First-principles data

silicon-rich amorphous SiN:H containing 13 at.% hydrogen (modeled as Si₅₂N₅₆H₁₆), reaction Si-N + HF → Si-F + H-N of one molecule with one Si-N bond, one typical 1.75 Å Si–N bond, bonded neighbours: 1 H and 3 N for the target Si, 3 Si for the outgoing N, whose back-bonds lie at 108° and 125° to the bond
functional: PBE0-D3(BJ) on r2SCAN+rVV10 geometries
remark: barely checked against measurements; the glass is a bond-switching model; probably about 0.2 eV too low, to judge by coupled cluster on molecules; the attacked bond doesn't fully break
transition-state energy (relative to the free gas and the empty glass): 0.77 eV
activation barrier (from the molecule's lowest state beside the bond): 1.22 eV

a-SiCN:H with 21 at.% H (modeled as Si₄₆N₃₂C₂₆H₂₈), reaction Si-N + HF → Si-F + H-N of one molecule with one Si-N bond, cleavage of one 1.81 Å bond selected for a low-lying TS, attacked Si coordinated to 2 N and 2 C, departing N to 3 Si at 95° and 130° relative to the cleaved bond
functional: PBE0-D3(BJ) on r2SCAN+rVV10 geometries
remark: barely checked against measurements; the glass is a bond-switching model; this glass's gap and easiest reactions may be those of defects; probably about 0.2 eV too low, to judge by coupled cluster on molecules; the highest of 2 saddles
transition-state energy (relative to the free gas and the empty glass): -0.14 eV
activation barrier (from the molecule's lowest state beside the bond): 0.10 eV

W (110), bare, reaction Zr(NMe2)4 → C8H23N4Zr* + H* (by C-H scission; Zr(NMe2)4 = tetrakis(dimethylamido)zirconium) at a full inhibitor layer of aniline (bound by aniline → C6H6N* + ½ H2; 2.0 per nm²), less one molecule per cell,, 1.48 nm² supercell
functional: r2SCAN+rVV10
remark: not checked against measurements; from a constrained structure, not a true saddle
transition-state energy (relative to the separated reactants): -2.47 eV
activation barrier (from the adsorbed state): 0.20 eV
shift of the transition-state energy by the inhibitor (inhibited less uninhibited surface, each at its best site): 1.31 eV

amorphous silicon oxyfluoride (SiOF) whose F atomic fraction is 7% (represented by Si₃₆F₈O₆₈), reaction Si-O + H2O → Si-OH + H-O of one molecule with one Si-O bond, at one 1.63 Å bond selected for low transition-state and product energies, attacked Si coordinated by 4 O, leaving O by 2 Si, Si–O–Si angle 123°
functional: r2SCAN on r2SCAN+rVV10 geometries
remark: barely checked against measurements; the glass is a bond-switching model; probably about 0.2 eV too low, to judge by coupled cluster on molecules
transition-state energy (relative to the free gas and the empty glass): 0.65 eV
activation barrier (from the molecule's lowest state beside the bond): 0.87 eV

bare Ru(0001), reaction [C5H6O2]H* + Hf(NEtMe)4 → [C5H6O2]Hf(NEtMe)3* + HNEtMe (Hf(NEtMe)4 = tetrakis(ethylmethylamido)hafnium) at a full inhibitor layer of acetylacetone (enol) (bound by Hacac → C5H7O2* + ½ H2; 2.5 per nm²), 1.57 nm² cell
functional: r2SCAN+rVV10
remark: not checked against measurements; the top may be a constrained point on the way into the layer
transition-state energy (relative to the separated reactants): -0.42 eV
activation barrier (from the adsorbed state): 0.73 eV

dried amorphous SiO2, with strained, exposed Si and 1.4 free OH per nm², reaction [C2H6N]* + MoCl5 → Cl* + [C2H6N]MoCl4 at a full inhibitor layer of (dimethylamino)trimethylsilane (bound by SiMe3(NMe2) → SiC3H9* + C2H6N*; 0.7 per nm²), 1.45 nm² cell
functional: rev-vdW-DF2//r2SCAN+rVV10
remark: not checked against measurements; one patch of a glass that a learned potential made; the slab has a lower form
transition-state energy (relative to the separated reactants): 0.74 eV
activation barrier (from the adsorbed state): 1.57 eV
reaction energy (from the separated reactants to the adsorbed products): -0.74 eV
reaction energy (from the separated reactants to the separated products): -0.24 eV

clean TiN(100), reaction MoO2Cl2 → MoO2Cl* + Cl* at a full inhibitor layer of butyltrihydroxysilane (bound by Si(nBu)(OH)3 → SiC4H11O3* + ½ H2; 5.6 per nm²), less one molecule per cell,, 1.78 nm² supercell
functional: optB88-vdW//r2SCAN+rVV10
remark: not checked against measurements; from a constrained structure, not a true saddle
transition-state energy (relative to the separated reactants): -0.15 eV
activation barrier (from the adsorbed state): 0.89 eV
shift of the transition-state energy by the inhibitor (inhibited less uninhibited surface, each at its best site): 3.33 eV

amorphous TiO₂ with 4.1 OH per 100 Å² of surface, reaction [C6H6N]* + MoO2Cl2 → Cl* + [C6H6N]MoO2Cl at a full inhibitor layer of aniline (bound by aniline + OH* → C6H6N* + H2O; 2.7 per nm²), 1.46 nm² supercell
functional: optB88-vdW//r2SCAN+rVV10
remark: not checked against measurements; an unconfirmed saddle; one patch of a glass that a learned potential made
transition-state energy (relative to the separated reactants): -0.62 eV
activation barrier (from the adsorbed state): 0.85 eV

amorphous Al₂O₃ with 7.2 OH per 100 Å² of surface, reaction [C6H6N]* + Mo(CO)6 → [C6H6N]Mo(CO)5* + CO at a full inhibitor layer of aniline (bound by aniline + OH* → C6H6N* + H2O; 4.5 per nm²), 1.11 nm² supercell
functional: ωB97M-V//r2SCAN+rVV10
remark: not checked against measurements; from a constrained structure, not a true saddle; one patch of a glass that a learned potential made; the slab has a lower form
transition-state energy (relative to the separated reactants): 5.78 eV
activation barrier (from the adsorbed state): 6.18 eV

β-Si₃N₄(0001) slab carrying 6.0 OH and 6.0 NH surface groups per nm², reaction O-[C3H9Si]* + HfCl4 → O-HfCl3* + [C3H9Si]Cl at a full inhibitor layer of (dimethylamino)trimethylsilane (bound by SiMe3(NMe2) + H* → SiC3H9* + C2H7N; 2.0 per nm²), 1.50 nm² supercell
functional: HSE06-D3(BJ)//r2SCAN+rVV10
remark: not checked against measurements; the slab has a lower form
transition-state energy (relative to the separated reactants): 1.34 eV
activation barrier (from the adsorbed state): 1.79 eV
reaction energy (from the separated reactants to the adsorbed products): 0.34 eV
reaction energy (from the separated reactants to the separated products): 0.64 eV

Cu (111), bare, reaction HfCp(NMe2)3 → Hf(C5H5)(NMe2)2* + NMe2* (HfCp(NMe2)3 = (cyclopentadienyl)tris(dimethylamido)hafnium) at a full inhibitor layer of 3-hexyne (bound by hexyne → C6H9* + ½ H2; 2.7 per nm²), less one molecule per cell,, 1.48 nm² supercell
functional: rev-vdW-DF2//r2SCAN+rVV10
remark: not checked against measurements; an unconfirmed saddle; the inhibitors move aside, over an unknown barrier
transition-state energy (relative to the separated reactants): 1.29 eV
activation barrier (from the adsorbed state): 2.14 eV
shift of the transition-state energy by the inhibitor (inhibited less uninhibited surface, each at its best site): 1.49 eV

hydroxylated m-ZrO₂(1̄11) surface (4.5 bridging OH/nm²), reaction [C4H10O3P]H* + Hf(NMe2)4 → [C4H10O3P]Hf(NMe2)3* + HNMe2 (Hf(NMe2)4 = tetrakis(dimethylamido)hafnium) at a full inhibitor layer of butylphosphonic acid (bound by BuPO3H2 + OH* → PC4H10O3* + H2O; 4.5 per nm²), less one molecule per cell,, 1.33 nm² supercell
functional: rev-vdW-DF2//r2SCAN+rVV10
remark: not checked against measurements; the reference layer relaxed to a lower form; the top may be a constrained point on the way into the layer
transition-state energy (relative to the separated reactants): -0.61 eV

amorphous HfO₂ with 6.7 OH per 100 Å² of surface, reaction O-[C3H9Si]* + HfI4 → O-HfI3* + [C3H9Si]I at a full inhibitor layer of (dimethylamino)trimethylsilane (bound by SiMe3(NMe2) + H* → SiC3H9* + C2H7N; 2.5 per nm²), less one molecule per cell,, 1.19 nm² supercell
functional: rev-vdW-DF2//r2SCAN+rVV10
remark: not checked against measurements; one patch of a glass that a learned potential made
transition-state energy (relative to the separated reactants): 0.29 eV
activation barrier (from the adsorbed state): 1.24 eV
reaction energy (from the separated reactants to the adsorbed products): -0.75 eV
reaction energy (from the separated reactants to the separated products): -0.44 eV

borosilicate glass (BSG) with 4 B atoms per 15 Si atoms (Si₃₀B₈O₇₂ cell), reaction Si-O + HF → Si-F + H-O of one molecule with one Si-O bond, one bond selected for low ETS, r = 1.63 Å, CN(attacked Si) = 4 O, CN(leaving O) = 2 Si, θ(Si–O–Si) = 133°
functional: r2SCAN on r2SCAN+rVV10 geometries
remark: barely checked against measurements; the glass is a bond-switching model; probably about 0.2 eV too low, to judge by coupled cluster on molecules
transition-state energy (relative to the free gas and the empty glass): 0.69 eV
activation barrier (from the molecule's lowest state beside the bond): 1.11 eV

a-SiCN:H with 39 at.% H (modeled as Si₃₆N₂₂C₂₈H₅₄), reaction Si-C + CH3OH → Si-OCH3 + H-C of one molecule with one Si-C bond, scission of one 1.96 Å bond chosen for its low-lying transition state, with 1 N and 3 C around the attacked silicon and 1 H and 3 Si around the leaving carbon, whose other bonds lie 102°, 111° and 121° from it
functional: PBE0-D3(BJ) on r2SCAN+rVV10 geometries
remark: barely checked against measurements; the glass is a bond-switching model; probably about 0.2 eV too low, to judge by coupled cluster on molecules
transition-state energy (relative to the free gas and the empty glass): 0.68 eV
activation barrier (from the molecule's lowest state beside the bond): 0.94 eV

Mo (110), bare, reaction MoCl5 → MoCl4* + Cl* at a full inhibitor layer of HCOOH (bound by HCOOH → CHO2* + ½ H2; 7.2 per nm²), less one molecule per cell,, 1.54 nm² supercell
functional: optB88-vdW//r2SCAN+rVV10
remark: not checked against measurements; from a constrained structure, not a true saddle; the inhibitors move aside, over an unknown barrier
transition-state energy (relative to the separated reactants): -1.47 eV
activation barrier (from the adsorbed state): 0.80 eV

amorphous SiOₓ with x = 1.75 (modelled as Si40O70), reaction Si-O + H2O → Si-OH + H-O of one molecule with one Si-O bond, at one 1.62 Å bond picked as typical, with the attacked Si bonded to 4 O, and the leaving O to 2 Si at an angle of 127° to the bond
functional: rev-vdW-DF2 on r2SCAN+rVV10 geometries
remark: barely checked against measurements; the glass is a bond-switching model; probably about 0.2 eV too low, to judge by coupled cluster on molecules
transition-state energy (relative to the free gas and the empty glass): 1.24 eV
activation barrier (from the molecule's lowest state beside the bond): 1.59 eV